Computed values

Crystal, Space group, System, Theory, Lowest Γ-point phonon frequency excluding acoustic modes (imaginary reported as negative) [cm^-1]
MoSe2, -, "2D slab, constrained to the MoS2 lattice", PBEsol, 169.8
rock-salt TiN, "Fm-3m, #225", uniaxial strain ∥ [001]: -1%, r2SCAN+D3(BJ)-ATM, 526.2